DFT results

When CdPbSe2 (space group R-3m) is calculated with LDA, the volume is 24.8 Å³/atom. We ran PBE on B20 NiSi (space group P213) (-0.8% biaxial strain in the (001) plane) and found that its density of states within about 0.2 eV of the Fermi level is 0.340 states/eV per atom, its energy relative to the unstrained cell is 1.005 meV/atom and its mean in-plane stress, positive in tension is -1.405 GPa.